Computed values

Zn3WN4 (space group Pmn21), Mn on Zn's site, site 4b at 0.25 0.33 0.5, in equilibrium with the phases into which the crystal would decompose by r2SCAN with HSE06 band edges -> formation energy ΔEf with the Fermi level at the center of the bandgap 0.34 eV
TeOF2 (space group P2_1), O_F defect, site 2a at 0.3 0.08 0.17, in the growth that favours it most by r2SCAN+rVV10 with HSE06 band edges -> formation energy ΔEf with the Fermi level at the center of the bandgap 0.64 eV
AgAsTeO6 (space group P-31c), As_Te defect, in equilibrium with the phases into which the crystal would decompose by r2SCAN with HSE06 band edges (remark: further charges may be stable) -> formation energy ΔEf with the Fermi level at the center of the bandgap 0.55 eV
defect chalcopyrite zinc thiogallate (space group I-4), Ga_i defect, in the growth that favours it most by r2SCAN with HSE06 band edges -> formation energy ΔEf with the Fermi level at the center of the bandgap 1.42 eV